Computed values

Calculations on Ca₂LaYGa₂O₈ (space group P2₁/m) with HSEsol yield a net moment of 0.00 μB/atom.
With r2SCAN+rVV10, we obtain for ThSbF (space group P-6m2) a net moment of 0.00 μB/atom.
Calculations on Th₂Co₂In (space group Immm) with DFT-r2SCAN yield a net moment of 0.25 μB/atom.
Calculations on PdHf₁₁O₂₄ (space group P1) with DFT-r2SCAN yield a net moment of 0.00 μB/atom.
Calculations on CuCoO₂ (space group P4₂/mmc) with r2SCAN+U yield a net moment of 0.00 μB/atom.
Calculations on K₃Sc₁₀S₁₅ (space group C2/m) with DFT-r2SCAN yield a net moment of 0.00 μB/atom.
Calculations on CaZn₃O₄ (space group Pmn2₁) with DFT-HSE06 yield a net moment of 0.00 μB/atom.
Calculations on SiB₃₉P₄₀ (space group P-4) with r2SCAN+rVV10 yield a net moment of 0.00 μB/atom.
With DFT-r2SCAN, we obtain for NaHg (space group Pm-3m) a net moment of 0.00 μB/atom.
With DFT-HSE06, we obtain for SnV₄O₁₂ (space group C2) a net moment of 0.00 μB/atom.
Calculations on Ba₂IrNbO₆ (space group P6₃mc) with DFT-HSE06 yield a net moment of 0.00 μB/atom.
With DFT-r2SCAN, we obtain for Sc₁₂V₈C₁₉ (space group R3m) (remark: the magnetic order is undecided) a net moment of 0.02 μB/atom.
With DFT-r2SCAN, we obtain for Ag₃Zr₂O₆ (space group P-31m) a net moment of 0.00 μB/atom.
With HSEsol, we obtain for Sr7HgSc16Se32 (space group Cm) a net moment of 0.00 μB/atom.
Calculations on Li₂Ca₂Sn₂Te₅ (space group P-3m1) with DFT-r2SCAN yield a net moment of 0.00 μB/atom.
With DFT (LDA), we obtain for ThSb3N (space group P21/m) a net moment of 0.00 μB/atom.